First-principles data

With DFT (LDA), we obtain for a hexagonal NbSi2(0001) slab (film 8.8 angstroms in thickness) (remark: doubtful: it includes the strain energy of another functional's geometry) a surface energy γ of 2.59 J/m^2.

Calculations on a Ba2PdCuP2(11-20) slab (No. 187) (film 6.2 angstroms in thickness) with DFT-PBEsol yield a surface energy γ of 0.90 J/m^2.

Calculations on a Mg4Pt2Ga3(100) slab (No. 12) (film 13.6 angstroms in thickness) with DFT-r2SCAN yield a surface energy γ of 0.95 J/m^2.

Calculations on an Au8In(100) slab (No. 12) (film 8.6 angstroms in thickness) with HSE12s (remark: doubtful: it includes the strain energy of another functional's geometry) yield a surface energy γ of 0.95 J/m^2.

Calculations on the (110) surface of CrPd4Au4 (I4/mmm) (11.9 Å film) with DFT-HSE06 (remark: not the ground state; doubtful: it includes the strain energy of another functional's geometry) yield a surface energy γ of 1.01 J/m^2.

Calculations on a TiAg2Cu3Al4(010) slab (No. 8) (film 8.3 angstroms in thickness) with WC (remark: doubtful: it includes the strain energy of another functional's geometry) yield a surface energy γ of 1.35 J/m^2.

Calculations on the (111) surface of ScRh3 (Pm-3m) (9.0 Å film) with r²SCAN+SOC yield a surface energy γ of 1.98 J/m^2.

With DFT-r2SCAN, we obtain for a Hg3Se2Te(010) slab (No. 9) (film 13.3 angstroms in thickness) a surface energy γ of 0.15 J/m^2.